Simulation summary

[ωB97M-V//ωB97X-D3(BJ)] the reactant complex of the gas-phase ligand exchange Pt(CH3)3Cp + AlCl3 → Pt(CH3)3Cl + AlCpCl2, singlet (remark: not checked against measurements): H − H(separated reactants) at 298 K = -66.2 kJ mol⁻¹
[PBE0-D3(BJ)//ωB97X-D3(BJ)] reactant complex of the gas-phase reaction CoCp(CO) + Si(OH)3(Si(OH)3) → Co(Si(OH)3)2Cp(CO), triplet; second reactant: a molecular model of an oxygen vacancy, which is an Si-Si bond; surface modeled: silica (remark: not checked against measurements): H − H(separated reactants) at 298 K = -46.8 kJ mol⁻¹
[r2SCAN-D4//ωB97X-D3(BJ)] the reactant complex of the gas-phase protolysis Si(CH3)3(N(CH3)2) + CH3C(O)OH → Si(CH3)3(OC(CH3)(O)) + HN(CH3)2, singlet (remark: not checked against measurements): H − H(separated reactants) at 298 K = -49.2 kJ mol⁻¹
[ωB97M-V//ωB97X-D3(BJ)] the reactant complex of the gas-phase protolysis MoCl5 + CH3CH2OH → Mo(CH3CH2O)Cl4 + HCl, doublet (remark: not checked against measurements): H − H(separated reactants) at 298 K = -74.0 kJ mol⁻¹
[ωB97M-V//ωB97X-D3(BJ)] reactant adduct in the vapor-phase protolysis step WO(CH3O)3Cl + CH3OH → WO(CH3O)4 + HCl, singlet state (remark: not checked against measurements): H − H(separated reactants) at 298 K = -65.5 kJ mol⁻¹
[r2SCAN-D4//ωB97X-D3(BJ)] product complex of the gas-phase protolysis Mo((CH3)3CN)2(N(CH3)2)2 + N2H4 → Mo((CH3)3CN)2(N(CH3)2)(NH2NH) + HN(CH3)2, singlet state (remark: not checked against measurements): H − H(separated reactants) at 298 K = -28.3 kJ mol⁻¹
[ωB97M-V//ωB97X-D3(BJ)] reactant adduct in the vapor-phase protolysis step Al(CH3)2Cl + CH3SH → Al(CH3S)(CH3)Cl + CH4, singlet state (remark: not checked against measurements): H − H(separated reactants) at 298 K = -68.3 kJ mol⁻¹
[PBE0-D3(BJ)//ωB97X-D3(BJ)] the reactant complex of the gas-phase abstraction Ti(N(CH3)2)3Cp + CH3 → Ti(CH3NCH2)(N(CH3)2)2Cp + CH4, doublet (remark: not checked against measurements): H − H(separated reactants) at 298 K = -7.6 kJ mol⁻¹
[r2SCAN-D4//ωB97X-D3(BJ)] reactant-side complex (gas-phase insertion, Nb(CH3)3Cl2 + SiF2 → Nb(SiF2CH3)(CH3)2Cl2), singlet state (remark: not checked against measurements): H − H(separated reactants) at 298 K = -21.6 kJ mol⁻¹
[PW6B95-D3(BJ)//ωB97X-D3(BJ)] product complex of the gas-phase ligand exchange Rh(hfac)(CO)2 + AlH(CH3)2 → RhH(CO)2 + Al(hfac)(CH3)2, singlet; hfac: hexafluoroacetylacetonate (remark: not checked against measurements): H − H(separated reactants) at 298 K = -214.9 kJ mol⁻¹
[ωB97M-V//ωB97X-D3(BJ)] entrance-channel complex of the gas-phase abstraction reaction Al(N(CH3)2)3 + H -> Al(CH3NCH2)(N(CH3)2)2 + H2, spin multiplicity 2 (remark: not checked against measurements): H − H(separated reactants) at 298 K = -90.2 kJ mol⁻¹
[ωB97M-V//ωB97X-D3(BJ)] the product complex of the gas-phase ligand exchange Hf(CH3O)4 + AlCl3 → Hf(CH3O)3Cl + Al(CH3O)Cl2, singlet (remark: not checked against measurements): H − H(separated reactants) at 298 K = -257.6 kJ mol⁻¹
[r2SCAN-D4//ωB97X-D3(BJ)] reactant adduct in the vapor-phase protolysis step Al(C2H5)2Cl + HCl → Al(C2H5)Cl2 + C2H6, singlet state (remark: not checked against measurements): H − H(separated reactants) at 298 K = -30.9 kJ mol⁻¹
[r2SCAN-D4//ωB97X-D3(BJ)] the reactant complex of the gas-phase protolysis Al(C2H5)3 + CH3SH → Al(C2H5)2(CH3S) + C2H6, singlet (remark: not checked against measurements): H − H(separated reactants) at 298 K = -63.4 kJ mol⁻¹
[r2SCAN-D4//ωB97X-D3(BJ)] reactant complex of the gas-phase ligand exchange AlF3 + Si(CH3)3(N(CH3)2) → Al(N(CH3)2)F2 + SiF(CH3)3, singlet state (remark: not checked against measurements): H − H(separated reactants) at 298 K = -188.7 kJ mol⁻¹
[ωB97M-V//ωB97X-D3(BJ)] intermediate of the gas-phase ligand exchange Ni(CH2CHCH2)Cp + Ga(CH3)3 → Ni(CH3)Cp + Ga(CH2CHCH2)(CH3)2, singlet state, old and new bonds both present (remark: not checked against measurements): H − H(separated reactants) at 298 K = 32.1 kJ mol⁻¹